| Formula | Space group | System | Method | Remark | Result |
|---|---|---|---|---|---|
| orthorhombic Mn4 Ni5 Pd1 | Pmmm, #47 | - | DFT (LDA) | - | magnetic moment 1.62 μB per atom |
| ZrFe2OsB2 | Cmmm | - | DFT-r2SCAN | - | magnetic moment 0.62 μB per atom |
| Mg2Cd2Se3Te | Cm | neutral Cd-on-Mg antisite (site 1 of 2), 32-atom cell, from the pure elements | DFT-HSE06 | - | formation energy 1.17 eV |
| BaTiH4 | R-3m | neutral H vacancy (9-fold site), 42-atom cell, from the pure elements | DFT-HSE06 | doubtful: it includes the strain energy of another functional's geometry | formation energy -1.36 eV |
| NbCr | Pm-3m | (110) surface, 10.8 Å film | rVV10 | - | density of states within about 0.2 eV of the Fermi level 1.197 states/eV per atom |
| tetragonal Li1 Na2 S4 Ta1 | P-42m, #111 | - | DFT-HSE06 | - | computed widest gap near the Fermi level 4.180 eV; computed gap between filled and empty levels 4.180 eV |
| rhombohedral Ca1 Ga2 Ru1 | R-3m, #166 | - | WC | - | density of states within about 0.2 eV of the Fermi level 0.436 states/eV per atom; mean Fermi velocity 5.603 10⁵ m/s |
| orthorhombic Bi1 Mn1 O4 | Cmmm, #65 | - | DFT-HSE06 | - | computed band gap 0.00 eV |